the Ru-In-Ga compound RuInGa<sub>2</sub> (Pmn2<sub>1</sub>) (temperature: 300, bands: hse06, carriers: holes, doping: 19) was studied in AMSET without the carriers' screening of phonons (r²SCAN's bands fitted to HSE06's, with spin-orbit coupling), where its S (AMSET, p = 10¹⁹ cm⁻³, T = 300 K) equals 267 μV K⁻¹, its AMSET-calculated p-type power factor maximized over carrier concentration at 300 K equals 22.1 μW/(cm K²), its AMSET best-axis power factor S²σ at optimal hole doping at 300 K equals 31.9 μW/(cm K²), its best-to-worst-axis S²σ ratio at 300 K from AMSET, at the hole concentration that maximises the best-axis S²σ equals 2.3 and its peak p-type ZT at 300 K with an assumed lattice thermal conductivity equals 0.49.
Within AMSET without the carriers' screening of phonons (r²SCAN's bands fitted to HSE06's, with spin-orbit coupling), half-Heusler ScPdBi (F-43m) (temperature: 300, bands: hse06, carriers: holes, doping: 19) is found to have a S (AMSET, p = 10¹⁹ cm⁻³, T = 300 K) of 250 μV K⁻¹, an AMSET-calculated p-type power factor maximized over carrier concentration at 300 K of 47.4 μW/(cm K²), an AMSET best-axis power factor S²σ at optimal hole doping at 300 K of 47.4 μW/(cm K²), a best-to-worst-axis S²σ ratio at 300 K from AMSET, at the hole concentration that maximises the best-axis S²σ of 1.0 and a peak p-type ZT at 300 K with an assumed lattice thermal conductivity of 0.82.
Within AMSET without the carriers' screening of phonons (r²SCAN's bands fitted to HSE06's, with spin-orbit coupling), mercury phosphide (HgP<sub>2</sub>) (Pna2<sub>1</sub>) (temperature: 300, bands: hse06, carriers: holes, doping: 19) is found to have a S (AMSET, p = 10¹⁹ cm⁻³, T = 300 K) of 309 μV K⁻¹, an AMSET-calculated p-type power factor maximized over carrier concentration at 300 K of 15.7 μW/(cm K²), an AMSET best-axis power factor S²σ at optimal hole doping at 300 K of 19.5 μW/(cm K²), a best-to-worst-axis S²σ ratio at 300 K from AMSET, at the hole concentration that maximises the best-axis S²σ of 1.7 and a peak p-type ZT at 300 K with an assumed lattice thermal conductivity of 0.34.
Within AMSET (r²SCAN's bands fitted to HSE06's, with spin-orbit coupling), lithium barium selenide (Li<sub>4</sub>BaSe<sub>3</sub>) (R-3m) (temperature: 300, bands: hse06, carriers: holes, doping: 19) is found to have a S (AMSET, p = 10¹⁹ cm⁻³, T = 300 K) of 322 μV K⁻¹.
BaBeSiSe4 (Ama2) (temperature: 300, bands: hse06, carriers: holes, doping: 19) was studied in AMSET (r²SCAN's bands fitted to HSE06's, with spin-orbit coupling), where its S (AMSET, p = 10¹⁹ cm⁻³, T = 300 K) equals 321 μV K⁻¹.
LiAgSn<sub>2</sub>Si<sub>3</sub>As<sub>6</sub> (I222) (temperature: 300, bands: hse06, carriers: holes, doping: 19) was studied in AMSET without the carriers' screening of phonons (r²SCAN's bands fitted to HSE06's, with spin-orbit coupling), where its S (AMSET, p = 10¹⁹ cm⁻³, T = 300 K) equals 328 μV K⁻¹, its AMSET-calculated p-type power factor maximized over carrier concentration at 300 K equals 18.2 μW/(cm K²), its AMSET best-axis power factor S²σ at optimal hole doping at 300 K equals 26.1 μW/(cm K²), its best-to-worst-axis S²σ ratio at 300 K from AMSET, at the hole concentration that maximises the best-axis S²σ equals 3.6 and its peak p-type ZT at 300 K with an assumed lattice thermal conductivity equals 0.45.
Within AMSET (r²SCAN's bands fitted to HSE06's, with spin-orbit coupling), wurtzite gallium phosphide (P6<sub>3</sub>mc) (temperature: 300, bands: hse06, carriers: holes, doping: 19) is found to have a S (AMSET, p = 10¹⁹ cm⁻³, T = 300 K) of 285 μV K⁻¹, an AMSET-calculated p-type power factor maximized over carrier concentration at 300 K of 25.8 μW/(cm K²), an AMSET best-axis power factor S²σ at optimal hole doping at 300 K of 27.4 μW/(cm K²), a best-to-worst-axis S²σ ratio at 300 K from AMSET, at the hole concentration that maximises the best-axis S²σ of 1.2 and a peak p-type ZT at 300 K with an assumed lattice thermal conductivity of 0.47.
Within AMSET without the carriers' screening of phonons (r²SCAN's bands fitted to HSE06's, with spin-orbit coupling), NaBiTeSe (R3m) (temperature: 300, bands: hse06, carriers: holes, doping: 19) is found to have a S (AMSET, p = 10¹⁹ cm⁻³, T = 300 K) of 438 μV K⁻¹, an AMSET-calculated p-type power factor maximized over carrier concentration at 300 K of 12.8 μW/(cm K²), an AMSET best-axis power factor S²σ at optimal hole doping at 300 K of 15.9 μW/(cm K²), a best-to-worst-axis S²σ ratio at 300 K from AMSET, at the hole concentration that maximises the best-axis S²σ of 2.4 and a peak p-type ZT at 300 K with an assumed lattice thermal conductivity of 0.27.
actinium arsenide (AcAs) (Fm-3m) (temperature: 300, bands: hse06, carriers: holes, doping: 19) was studied in AMSET without the carriers' screening of phonons (r²SCAN's bands fitted to HSE06's, with spin-orbit coupling), where its S (AMSET, p = 10¹⁹ cm⁻³, T = 300 K) equals 221 μV K⁻¹, its AMSET-calculated p-type power factor maximized over carrier concentration at 300 K equals 13.4 μW/(cm K²), its AMSET best-axis power factor S²σ at optimal hole doping at 300 K equals 13.4 μW/(cm K²), its best-to-worst-axis S²σ ratio at 300 K from AMSET, at the hole concentration that maximises the best-axis S²σ equals 1.0 and its peak p-type ZT at 300 K with an assumed lattice thermal conductivity equals 0.22.
AuSbTe (P2<sub>1</sub>2<sub>1</sub>2<sub>1</sub>) was studied in AMSET without the carriers' screening of phonons (r²SCAN's bands fitted to HSE06's, with spin-orbit coupling), where its S (AMSET, p = 10¹⁹ cm⁻³, T = 300 K) equals 217 μV K⁻¹, its Fröhlich scattering rate for holes in the pristine material at 300 K equals 6.3 per ps, its ratio of POP to total scattering rate for holes in the pristine crystal at T = 300 K equals 59 % and its p-type conductivity at p = 10¹⁹ cm⁻³ and 300 K (AMSET) equals 436 S/cm.
Sc3Hf2Pt2Au3Sn5 (Imm2) (temperature: 300, bands: hse06, carriers: holes, doping: 19) was studied in AMSET without the carriers' screening of phonons (r²SCAN's bands fitted to HSE06's, with spin-orbit coupling), where its S (AMSET, p = 10¹⁹ cm⁻³, T = 300 K) equals 300 μV K⁻¹, its AMSET-calculated p-type power factor maximized over carrier concentration at 300 K equals 31.8 μW/(cm K²), its AMSET best-axis power factor S²σ at optimal hole doping at 300 K equals 34.7 μW/(cm K²), its best-to-worst-axis S²σ ratio at 300 K from AMSET, at the hole concentration that maximises the best-axis S²σ equals 1.3 and its peak p-type ZT at 300 K with an assumed lattice thermal conductivity equals 0.55.
CsHgScTe3 (Cmcm) (temperature: 300, bands: hse06, carriers: holes, doping: 19) was studied in AMSET without the carriers' screening of phonons (r²SCAN's bands fitted to HSE06's, with spin-orbit coupling), where its S (AMSET, p = 10¹⁹ cm⁻³, T = 300 K) equals 211 μV K⁻¹, its AMSET-calculated p-type power factor maximized over carrier concentration at 300 K equals 2.7 μW/(cm K²), its AMSET best-axis power factor S²σ at optimal hole doping at 300 K equals 5.1 μW/(cm K²), its best-to-worst-axis S²σ ratio at 300 K from AMSET, at the hole concentration that maximises the best-axis S²σ equals 161.5 and its peak p-type ZT at 300 K with an assumed lattice thermal conductivity equals 0.07.
Within AMSET without the carriers' screening of phonons (r²SCAN's bands fitted to HSE06's, with spin-orbit coupling), thallium copper oxide (TlCuO) (I-4m2) (temperature: 300, bands: hse06, carriers: holes, doping: 19) is found to have a S (AMSET, p = 10¹⁹ cm⁻³, T = 300 K) of 385 μV K⁻¹, an AMSET-calculated p-type power factor maximized over carrier concentration at 300 K of 5.5 μW/(cm K²), an AMSET best-axis power factor S²σ at optimal hole doping at 300 K of 6.5 μW/(cm K²), a best-to-worst-axis S²σ ratio at 300 K from AMSET, at the hole concentration that maximises the best-axis S²σ of 1.8 and a peak p-type ZT at 300 K with an assumed lattice thermal conductivity of 0.13.
Within AMSET without the carriers' screening of phonons (r²SCAN's bands fitted to HSE06's, with spin-orbit coupling), Cu3TaTe4 (P-43m) (temperature: 300, bands: hse06, carriers: holes, doping: 19) is found to have a S (AMSET, p = 10¹⁹ cm⁻³, T = 300 K) of 262 μV K⁻¹, an AMSET-calculated p-type power factor maximized over carrier concentration at 300 K of 25.8 μW/(cm K²), an AMSET best-axis power factor S²σ at optimal hole doping at 300 K of 25.8 μW/(cm K²), a best-to-worst-axis S²σ ratio at 300 K from AMSET, at the hole concentration that maximises the best-axis S²σ of 1.0 and a peak p-type ZT at 300 K with an assumed lattice thermal conductivity of 0.58.
Within AMSET without the carriers' screening of phonons (r²SCAN's bands fitted to HSE06's, with spin-orbit coupling), Ba<sub>2</sub>SiSb<sub>4</sub> (I-42d) (temperature: 300, bands: hse06, carriers: holes, doping: 19) is found to have a S (AMSET, p = 10¹⁹ cm⁻³, T = 300 K) of 350 μV K⁻¹, an AMSET-calculated p-type power factor maximized over carrier concentration at 300 K of 9.5 μW/(cm K²), an AMSET best-axis power factor S²σ at optimal hole doping at 300 K of 11.7 μW/(cm K²), a best-to-worst-axis S²σ ratio at 300 K from AMSET, at the hole concentration that maximises the best-axis S²σ of 2.3 and a peak p-type ZT at 300 K with an assumed lattice thermal conductivity of 0.23.
LiTaSe2 (R-3m) (temperature: 300, bands: hse06, carriers: holes, doping: 19) was studied in AMSET without the carriers' screening of phonons (r²SCAN's bands fitted to HSE06's, with spin-orbit coupling), where its S (AMSET, p = 10¹⁹ cm⁻³, T = 300 K) equals 256 μV K⁻¹, its AMSET-calculated p-type power factor maximized over carrier concentration at 300 K equals 19.0 μW/(cm K²), its AMSET best-axis power factor S²σ at optimal hole doping at 300 K equals 26.8 μW/(cm K²), its best-to-worst-axis S²σ ratio at 300 K from AMSET, at the hole concentration that maximises the best-axis S²σ equals 5.0 and its peak p-type ZT at 300 K with an assumed lattice thermal conductivity equals 0.33.
magnesium cadmium antimonide (MgCd<sub>3</sub>Sb<sub>8</sub>) (C222) (temperature: 300, bands: hse06, carriers: holes, doping: 19) was studied in AMSET without the carriers' screening of phonons (r²SCAN's bands fitted to HSE06's, with spin-orbit coupling), where its S (AMSET, p = 10¹⁹ cm⁻³, T = 300 K) equals 255 μV K⁻¹, its AMSET-calculated p-type power factor maximized over carrier concentration at 300 K equals 28.9 μW/(cm K²), its AMSET best-axis power factor S²σ at optimal hole doping at 300 K equals 37.3 μW/(cm K²), its best-to-worst-axis S²σ ratio at 300 K from AMSET, at the hole concentration that maximises the best-axis S²σ equals 2.2 and its peak p-type ZT at 300 K with an assumed lattice thermal conductivity equals 0.40.